{"compound": "m-HfO2", "system": "Se_O center, ground-state structure at each charge state q", "method": "DFT-r2SCAN", "remark": "the supercell may bias an open shell's anisotropy; not checked against measurements", "strain derivative of the defect formation energy, dE_f/dε, for biaxial tension in the (001) plane, q = -1, E_F at the VBM [meV/%]": -370, "slope of defect formation energy vs. tensile strain, uniaxial stress along [100], charge -1, Fermi level at the valence band edge [meV/%]": -87}
{"compound": "ordered Hf0.5Zr0.5O2", "space_group": "No. 7", "system": "Co_Hf center, alloy with ordered site occupancies, energetically preferred defect structure taken separately for each charge", "method": "DD-r2SCAN", "remark": "the supercell may bias an open shell's anisotropy; not checked against measurements", "strain derivative of the defect formation energy, dE_f/dε, for biaxial tension in the (001) plane, q = -2, E_F at the VBM [meV/%]": -23, "slope of defect formation energy vs. tensile strain, uniaxial stress along [100], charge -2, Fermi level at the valence band edge [meV/%]": 36}
{"compound": "β-Si3N4", "system": "Al_Si center, ground-state structure at each charge state q", "method": "DFT-r2SCAN", "remark": "the supercell may bias an open shell's anisotropy; not checked against measurements", "biaxial strain coefficient of the formation energy, (001) plane, tensile strain positive, charge state q = 0 [meV/%]": -148, "dE_f/dε for uniaxial stress ∥ [100] (ε > 0 in tension, q = 0, min. over orientations) [meV/%]": -56, "rate of change of the formation energy with uniaxial-stress tensile strain along [100], q = 0, highest value over orientations [meV/%]": -24}
{"compound": "alpha-Al2O3", "system": "Ca_Al center, ground-state structure at each charge state q", "method": "DD-r2SCAN", "remark": "the supercell may bias an open shell's anisotropy; not checked against measurements", "strain derivative of the defect formation energy, dE_f/dε, for biaxial tension in the (001) plane, q = +1, E_F at the VBM [meV/%]": -273, "strain derivative of the defect formation energy for uniaxial stress along [100] (tensile strain positive), charge state +1, E_F at the VBM, minimum over defect orientations [meV/%]": -118, "max. dE_f/dε over orientations (uniaxial stress ∥ [100], tensile ε > 0, q = +1, E_F = E_VBM) [meV/%]": -58}
{"compound": "alpha-quartz SiO2", "system": "Al_Si-Va_O pair, ground-state structure at each charge state q", "method": "DFT-HSE06", "remark": "not checked against measurements", "strain derivative of the defect formation energy, dE_f/dε, for biaxial tension in the (001) plane, q = -1, E_F at the VBM [meV/%]": -26, "strain derivative of the defect formation energy for uniaxial stress along [100] (tensile strain positive), charge state -1, E_F at the VBM, minimum over defect orientations [meV/%]": -27, "max. dE_f/dε over orientations (uniaxial stress ∥ [100], tensile ε > 0, q = -1, E_F = E_VBM) [meV/%]": -2}
{"compound": "InGaZnO4", "space_group": "No. 10", "system": "Li_Zn-Va_In pair, chemically ordered cations, lowest-energy relaxed structure in each charge state", "method": "DFT-r2SCAN", "remark": "the pair may not be bound; the supercell may bias an open shell's anisotropy; not checked against measurements", "strain derivative of the defect formation energy, dE_f/dε, for biaxial tension in the (001) plane, q = -3, E_F at the VBM [meV/%]": -70, "slope of defect formation energy vs. tensile strain, uniaxial stress along [100], charge -3, Fermi level at the valence band edge [meV/%]": -4}
{"compound": "bixbyite In2O3", "space_group": "No. 206", "system": "F_O-F_i pair, ground-state structure at each charge state q", "method": "HSEsol", "remark": "the supercell may bias an open shell's anisotropy; not checked against measurements", "biaxial strain coefficient of the defect formation energy ((001) plane, tensile positive), lowest value over all orientations, charge state +1, Fermi energy at the valence-band edge [meV/%]": -127, "maximum dE_f/dε over defect orientations for biaxial tensile strain in the (001) plane, q = +1, E_F at the VBM [meV/%]": -80, "strain derivative of the defect formation energy for uniaxial stress along [110] (tensile strain positive), charge state +1, E_F at the VBM, minimum over defect orientations [meV/%]": -86, "max. dE_f/dε over orientations (uniaxial stress ∥ [110], tensile ε > 0, q = +1, E_F = E_VBM) [meV/%]": 0}
{"compound": "monoclinic Ga2O3", "system": "Re_Ga center, ground-state structure at each charge state q", "method": "DFT-r2SCAN", "remark": "the supercell may bias an open shell's anisotropy; not checked against measurements", "strain derivative of the defect formation energy, dE_f/dε, for biaxial tension in the (001) plane, q = +1, E_F at the VBM [meV/%]": -78, "slope of defect formation energy vs. tensile strain, uniaxial stress along [100], charge +1, Fermi level at the valence band edge [meV/%]": -6}
{"compound": "rutile GeO2", "system": "Co_Ge center, ground-state structure at each charge state q", "method": "DFT-HSE06", "remark": "the supercell may bias an open shell's anisotropy; not checked against measurements", "biaxial strain coefficient of the formation energy, (001) plane, tensile strain positive, charge state q = 0 [meV/%]": 61, "dE_f/dε (uniaxial stress ∥ [100], tensile ε > 0, q = 0) [meV/%]": 17}
{"compound": "cubic Y2O3", "system": "N_O-Va_Y pair, ground-state structure at each charge state q", "method": "DFT-r2SCAN", "remark": "the supercell may bias an open shell's anisotropy; not checked against measurements", "biaxial strain coefficient of the defect formation energy ((001) plane, tensile positive), lowest value over all orientations, charge state +1, Fermi energy at the valence-band edge [meV/%]": -33, "maximum dE_f/dε over defect orientations for biaxial tensile strain in the (001) plane, q = +1, E_F at the VBM [meV/%]": 66, "strain derivative of the defect formation energy for uniaxial stress along [110] (tensile strain positive), charge state +1, E_F at the VBM, minimum over defect orientations [meV/%]": -21, "max. dE_f/dε over orientations (uniaxial stress ∥ [110], tensile ε > 0, q = +1, E_F = E_VBM) [meV/%]": 74}
{"compound": "MgO", "system": "Cr_Mg center, ground-state structure at each charge state q", "method": "DD-r2SCAN", "remark": "the supercell may bias an open shell's anisotropy; not checked against measurements", "biaxial strain coefficient of the defect formation energy ((001) plane, tensile positive), lowest value over all orientations, charge state +2, Fermi energy at the valence-band edge [meV/%]": -14, "maximum dE_f/dε over defect orientations for biaxial tensile strain in the (001) plane, q = +2, E_F at the VBM [meV/%]": -4, "strain derivative of the defect formation energy for uniaxial stress along [110] (tensile strain positive), charge state +2, E_F at the VBM, minimum over defect orientations [meV/%]": -7, "max. dE_f/dε over orientations (uniaxial stress ∥ [110], tensile ε > 0, q = +2, E_F = E_VBM) [meV/%]": -2}
{"compound": "sinoite (Si2N2O)", "system": "B_Si center, ground-state structure at each charge state q", "method": "DD-r2SCAN", "remark": "the supercell may bias an open shell's anisotropy; not checked against measurements", "biaxial strain coefficient of the formation energy, (001) plane, tensile strain positive, charge state q = 0 [meV/%]": 149, "dE_f/dε (uniaxial stress ∥ [100], tensile ε > 0, q = 0) [meV/%]": 63}